Formula & Symmetry & System & Method & Theoretical VBM–CBM gap [eV] & experimental value \\
\hline
GeBi$_{2}$Te$_{4}$ & - & 2D sheet, +1% biaxial strain in its plane & HSE06@PBE & 1.30 & - \\
sphalerite zinc monoselenide & - & -3% biaxial strain in the (001) plane & GW (G₀W₀@PBE) & 2.40 & unstrained ZnSe (zincblende, F-43m): band gap = 2.7 eV (298 K) \\
NiAg$_{2}$In & P3m1 & - & RPBE & 0.00 & - \\
Ruddlesden-Popper Ba2SnO4 & I4/mmm & -3.6% biaxial strain in the (001) plane, other dimensions held & PBE & 3.06 & - \\